Calculated properties

Formula; Case; Theory; Remark; Mean ICOHP of the intact back bonds to Si before the modification (surface C bonded to 1 H of the added atoms) [eV]; Mean ICOHP of the intact back bonds to Si after the modification (surface C bonded to 1 H of the added atoms) [eV]
4H-SiC(000-1) with one H on each top C atom, after adsorbing 3.1 HF per nm²; surface area of 0.98 nm² per cell; r²SCAN+rVV10; "a rebuilt layer, which a real surface needn't reach; from a provisional projection; on the hexagonally stacked one of this polytype's two terraces"; -7.24; -7.38